First-principles data

Q: What does RPBE give for a supported In_4 cluster on bare TiN(100) (putative global minimum, unreacted with the surface) (remark: the same calculation in r2SCAN+rVV10 missed its lab check)?
A: The binding energy per atom against isolated adatoms (positive if bound) is 0.56 eV, the binding energy per atom against free atoms (positive if bound) is 1.69 eV and the energy to split into adsorbed clusters of 2 and 2 atoms is 0.83 eV.

Task: estimate the r2SCAN-D4//ωB97X-D3(BJ) result for the gas-phase dissociative ionization e⁻ + ReO2H → Re(O)H + O⁺ + 2 e⁻ (remark: not checked against measurements; a ground state's spin is unsure).
Answer: thermochemical threshold energy at 0 K 20.77 eV

Q: What does r2SCAN+rVV10 give for the reaction 2 As (top layer) → As2(g) + a dimer vacancy (desorption of a group V dimer) at the two atoms of one dimer (bare As and bare As) on clean GaAs(001)-c(4×4)β, strained by −3.0% in its plane (middle dimer in its block, cell area 1.20 nm²) (remark: for the first to leave a perfect terrace)?
A: The zero-point correction to the reaction energy (to the separated products) is -0.06 eV.

Q: What does r²SCAN give for CaF2 in Fm-3m (fluorite-type structure, in tension along [111], other stresses relaxed) (remark: not checked against measurements; in r2SCAN an instability sets in before the peak)?
A: The engineering tensile strain at the peak stress is 15 %.

Q: What does r2SCAN+rVV10 give for a vacuum-separated HfO2 (001) slab containing 6 cation planes and constructed from the non-centrosymmetric orthorhombic structure (space group Pca2_1) (1 N on O sites at the positive face and as many added H⁺ at the negative face per 26 Å² cell, polar c axis) (remark: not checked against measurements)?
A: The mean cation Bader charge in cation layer 1 (counted from the polarization's positive face) is 2.49 e, the mean cation Bader charge in cation layer 2 (counted from the polarization's positive face) is 2.59 e, the mean cation Bader charge in cation layer 3 (counted from the polarization's positive face) is 2.66 e, the mean cation Bader charge in cation layer 4 (counted from the polarization's positive face) is 2.66 e, the mean cation Bader charge in cation layer 5 (counted from the polarization's positive face) is 2.66 e and the mean cation Bader charge in cation layer 6 (counted from the polarization's positive face) is 2.62 e.

Q: What does RPBE on r2SCAN geometries give for interstitial Mn (Mn_i) in tantalum heminitride (Ta2N) in P-31m (remark: not checked against measurements; it pushes an atom of N off its site)?
A: The solution energy (against bulk Mn) is 5.17 eV.

Q: What does transition-state theory on r2SCAN+rVV10 give for the reaction WF6 → WF5* + F* on bare molybdenum(110) (supercell area 1.12 nm², p_gas = 10 Pa) (remark: this method missed its lab check on sticking probabilities; a higher saddle may lie on the way; a lower path may exist)?
A: The log10 of the reverse rate constant in s⁻¹ (250 °C) is 4.1.

Q: What does CCSD(T)//ωB97X-D3(BJ) give for the gas-phase dissociation Hf(SH)2 → Hf(SH) + SH (remark: not checked against measurements)?
A: The bond dissociation energy at 0 K is 4.11 eV.

Task: estimate the RPBE result for Sb substituting for Co (Sb_Co) in ε-cobalt monosilicide (remark: not checked against measurements).
Answer: relaxation volume 17.2 Å³, slope of the formation energy with tensile biaxial strain in the (001) plane -269 meV/% and slope of the formation energy with tensile strain under uniaxial stress along [100] -96 meV/%

Q: What does rev-vdW-DF2 give for *Al(CH3)2 + *RhCl(CO)2 → *Al(CH3)2Cl + *Rh(CO)2 on the mixed Al/Rh-terminated RhAl(110) surface (remark: this method missed its lab check)?
A: The activation barrier from the separately adsorbed reactants is 0.30 eV.

Q: What does LAK + Boltzmann transport with a constant relaxation time give for LuRh in Pm-3m (r2SCAN structure) (remark: the same calculation in r2SCAN missed its lab check on Hall coefficients for a constant mean free path; the mean Hall coefficient's sign depends on the scattering that is assumed)?
A: The ordinary weak-field Hall coefficient at 295 K (negative if electron-like) is 3.29 ×10⁻¹⁰ m³/C.

Q: What does HISS give for V_O with NH added, near the amorphous Al2O3/amorphous InGaZnO4 interface (d_int = 1.5 Å (in a-InGaZnO4, from interface #1)) (remark: one site in one model; the passivant doesn't stay bonded at the defect; includes a wider rearrangement of the stack; the same calculation in HSE06 missed its lab check)?
A: The transition level above valence band of amorphous InGaZnO4 (+4/+2) is 1.62 eV.